Computed values

formula	symmetry	expt.	functional	theoretical band gap [eV]
olivine-type Ca2GeS4	-	-	G0W0 with spin-orbit coupling	4.53
BaPbTi2O6	P4mm	-	r²SCANh	2.96
gallium antimonide-I	-	band gap = 0.72 eV (sphalerite)	DFT (r2SCAN)	0.42
Si2B3O6N	R32	-	GW (G0W0@r²SCAN)	8.04